Calculated properties

| Compound | Symmetry | Theory | Formation energy [eV/atom] |
|---|---|---|---|
| PtGeO | Pca2$_1$ | PBEsol | -0.86 |